formula  symmetry  method  shear modulus of elasticity [GPa]  elastic modulus [GPa]
Gd2Mo3O12  C2/c  r2SCAN meta-GGA  29  78
rhombohedral GePo  #160  r2SCAN+rVV10  23  57
rhombohedral GeSi  #166  r2SCAN meta-GGA  63  151
cubic TiRuTe  #216  r2SCAN+rVV10  60  161